Simulation summary

fluorinated (-111) surface of monoclinic HfO2 with 18.3 F atoms per nm², intact adsorbed Ta(NMe2)5, coverage 0.76 per nm²; r²SCAN on r²SCAN+rVV10 geometries (remark: the surface is metastable, as it has a lower form; a bond of the surface opens); adsorbate-induced VL shift vs. the surface before adsorption -3.63 eV
pristine (110) facet of rutile-type TiO2, reacted MoO2Cl2 (split into ClMoO2 (on O and Ti) and Cl (on Ti)), coverage 0.87 per nm²; r²SCAN on r²SCAN+rVV10 geometries (remark: other products may be lower); adsorbate-induced VL shift vs. the surface before adsorption 0.06 eV
α-cristobalite SiO2(101) with 2.4 OSiMe3 and 2.4 OH per nm², reacted SiCl2 (turned into CH3Cl2Si (with CH3 from the slab, on Si)), coverage 0.61 per nm²; r²SCAN on r²SCAN+rVV10 geometries (remark: one of several forms of this termination; other products may be lower); adsorbate-induced VL shift vs. the surface before adsorption 0.22 eV
bare β-Si3N4(0001), intact adsorbed B2H6, coverage 0.67 per nm²; r²SCAN on r²SCAN+rVV10 geometries (remark: the surface is metastable, as it has a lower form; at best metastable, as a reacted form is lower); adsorbate-induced VL shift vs. the surface before adsorption -0.43 eV
Si0.5Ge0.5(100) with Si–OH and Ge–H on every dimer, alternating sides along the dimer row, reacted hexafluorobutadiene (inserted into a surface Ge-Si bond), coverage 0.82 per nm²; r²SCAN on r²SCAN+rVV10 geometries (remark: one random arrangement of the alloy; other products may be lower); adsorbate-induced VL shift vs. the surface before adsorption 0.29 eV
hydroxylated MgO(111) surface with 13.1 bridging OH groups per nm², intact adsorbed CF2, coverage 1.09 per nm²; r²SCAN on r²SCAN+rVV10 geometries (remark: at best metastable, as a reacted form is lower); adsorbate-induced VL shift vs. the surface before adsorption 1.99 eV
clean GaN(10-10), intact adsorbed Cl2, coverage 1.01 per nm²; r²SCAN on r²SCAN+rVV10 geometries (remark: at best metastable, as a reacted form is lower); adsorbate-induced VL shift vs. the surface before adsorption 0.85 eV
hydroxylated monoclinic ZrO2(-111), with 4.5 bridging OH per nm², intact adsorbed tBuCOOH, coverage 0.75 per nm²; r²SCAN on r²SCAN+rVV10 geometries (remark: at best metastable, as a reacted form is lower); adsorbate-induced VL shift vs. the surface before adsorption -0.39 eV
bare InAs(110), adsorbed product of the step InMe3 → InMe2* + Me*, coverage 0.64 per nm²; r²SCAN on r²SCAN+rVV10 geometries (remark: the product may have lower forms); adsorbate-induced VL shift vs. the surface before adsorption -0.33 eV
hydroxylated wurtzite ZnO(0001), with 5.6 bridging OH per nm², adsorbed product of the step O-Ga(NMe2)2* + H2O → O-Ga(NMe2)(OH)* + HNMe2 (earlier: Ga(NMe2)3 monomer binds at O-H and loses NMe2 as HNMe2), coverage 0.92 per nm²; r²SCAN on r²SCAN+rVV10 geometries (remark: the slab has an unscreened polarization field; the product may have lower forms); adsorbate-induced VL shift vs. the surface before adsorption 1.46 eV
fluorinated α-Al2O3(1-102), with 8.2 terminal F and 8.2 bridging F per nm², reacted HfCl4 (split into Cl3Hf (on F) and Cl (on Al)), coverage 0.82 per nm²; r²SCAN on r²SCAN+rVV10 geometries (remark: the surface is metastable, as it has a lower form; other products may be lower); adsorbate-induced VL shift vs. the surface before adsorption -1.69 eV
AlN(10-10) fully covered with Al-OH and N-H groups (one OH per top Al, one H per top N), intact adsorbed TiCl4, coverage 1.08 per nm²; r²SCAN on r²SCAN+rVV10 geometries (remark: the surface is metastable, as it has a lower form); adsorbate-induced VL shift vs. the surface before adsorption 1.25 eV
hydroxylated hexagonal La2O3(0001) with a surface OH concentration of 10.0 × 10¹⁴ cm⁻², adsorbed product of the step O-H* + O-Zr(NMe2)3* → (O)2Zr(NMe2)2* + HNMe2 (earlier: Zr(NMe2)4 binds at O-H and loses NMe2 as HNMe2), coverage 0.83 per nm²; r²SCAN on r²SCAN+rVV10 geometries (remark: one of several forms of this termination; the surface is metastable, as it has a lower form; the product may have lower forms); adsorbate-induced VL shift vs. the surface before adsorption 0.70 eV
4H-SiC slab with a bare (11-20) face, reacted SiMe3(NMe2) (split into C4H12NSi (on C and Si) and CH3 (on Si)), coverage 0.93 per nm²; r²SCAN on r²SCAN+rVV10 geometries (remark: other products may be lower); adsorbate-induced VL shift vs. the surface before adsorption -1.48 eV
zinc-blende ZnS(110), with one H2S for each top Zn, a third of them split into SH and H, adsorbed product of the step S-H* + WF6 → S-WF5* + HF, coverage 0.82 per nm²; r²SCAN on r²SCAN+rVV10 geometries (remark: the surface is metastable, as it has a lower form; the product may have lower forms); adsorbate-induced VL shift vs. the surface before adsorption 0.95 eV
pristine (010) facet of β-phase Ga2O3, intact adsorbed EtOH, coverage 0.73 per nm²; r²SCAN on r²SCAN+rVV10 geometries (remark: the surface is metastable, as it has a lower form); adsorbate-induced VL shift vs. the surface before adsorption -0.63 eV
Si(100)(2×1) with 0.5 ML NH2 and 0.5 ML H paired on each dimer, with NH2 confined to one side of the row, reacted RuO4 (split into ORu (on Si) and 3 × O (on Si)), coverage 0.85 per nm²; r²SCAN on r²SCAN+rVV10 geometries (remark: other products may be lower); adsorbate-induced VL shift vs. the surface before adsorption 0.03 eV